{"formula": "amorphous ternary oxide containing indium and gallium in a mole ratio of 3 to 1", "case": "In atom (bonded to 6 O; 3.78 Å from the defect) at an O vacancy (charge +2; the missing O was bonded to 2 In and 2 Ga; nearest metals In at 2.2 Å, Ga at 2.4 Å, In at 2.5 Å, Ga at 2.6 Å and Ga at 3.4 Å)", "xc": "r2SCAN meta-GGA", "remark": "not checked against measurements; a learned potential made the glass; includes a lasting rearrangement of the glass; without the cell's charged background, about 0.2 eV higher per unit of positive charge; with the core hole its sign may differ", "In 1s binding energy shift without final-state effects, relative to the In average in the defect-free film [eV]": 0.01, "In 1s binding energy shift in the initial-state approximation, relative to the same atom without the defect [eV]": 0.35}
{"formula": "a-SiO2 functionalized with OH at 4.1 groups/nm²", "case": "O atom (in C4H8O; bonded to C, and to Si of the surface; accepting an H bond from O) of reacted butanal (inserted into a surface Si-O bond), θ = 0.69 nm⁻²", "xc": "PBEsol ΔSCF on r2SCAN+rVV10 geometries", "remark": "its lab check passed, but had no case like this; one small patch, and a learned potential made the glass; the surface is metastable, as it has a lower form; other products may be lower", "BE(O 1s) relative to E_vac of the surface prior to adsorption (single-line experimental calibration) [eV]": 538.48, "oxygen 1s core-electron binding energy shift (ΔCEBE) from the same level in the substrate [eV]": 0.32}
{"formula": "gallium nitride (GaN)", "case": "Rh in an interstitial position (Rh_i), spin magnetic moments of 2 and 1 μB in charge states +1 and 0, respectively", "xc": "HISS", "remark": "one vibration describes it poorly; such values missed their lab check", "Huang–Rhys factor in charge state +1, starting from the geometry of charge state 0": 40, "effective phonon energy ħΩ in charge state +1, along the +1/0 configuration coordinate [meV]": 23, "Huang–Rhys factor in charge state 0, starting from the geometry of charge state +1": 88, "effective phonon energy ħΩ in charge state 0, along the +1/0 configuration coordinate [meV]": 20, "PL FWHM (0 K, hole capture, initial charge 0) [eV]": 0.31}
{"formula": "gas-phase dissociative electron attachment e⁻ + AlH(OSiMe3) → AlH⁻ + OSiMe3", "xc": "B2GP-PLYP-D3(BJ)//ωB97X-D3(BJ)", "remark": "not checked against measurements", "thermochemical onset at 0 K [eV]": 4.29}
{"formula": "Σ61 (954)[-111] symmetric tilt grain boundary in bcc W", "xc": "PBEsol+SOC + Landauer transport", "remark": "the same calculation in r2SCAN missed its lab check", "RA product [fΩ m²]": 1.29, "electron reflection coefficient R (mean) [%]": 50.2, "specific Landauer conductance (per unit area) [×10¹⁵ S/m²]": 0.3891}
{"formula": "β-silicon nitride", "case": "Zn in an interstitial position (Zn_i)", "xc": "G₀W₀@r2SCAN + r2SCAN relaxation energies", "remark": "a lower state may be missing; the host's gap may be too narrow; not converged with the cell's size; not checked against measurements", "(1+/2+) level relative to the valence band maximum [eV]": 2.77, "(0/1+) level relative to the valence band maximum [eV]": 3.30, "(2-/0) level relative to the valence band maximum [eV]": 5.62}
{"formula": "gas-phase reaction Hf(NEtMe)4 + H2O → Hf(NEtMe)3(OH) + HNEtMe", "xc": "PBE0-D3(BJ)", "remark": "not checked against measurements; the reactants first form a complex; the barrier from the reactants' complex may be much higher", "one-step activation enthalpy at 298 K relative to the separated reactants [kJ/mol]": -22.2, "single-step activation entropy from isolated reactants at T = 298 K, p = 1 bar [J/(mol K)]": -164}
{"formula": "gas-phase reaction Ga(dmap)3 + H2O → Ga(OH)(dmap)2 + Hdmap", "case": "dmap: 1-dimethylamino-2-propoxo", "xc": "ωB97M(2)//PBE0-D3(BJ)", "remark": "not checked against measurements; the barrier from the reactants' complex may be much higher", "one-step activation enthalpy at 298 K relative to the separated reactants [kJ/mol]": 13.7}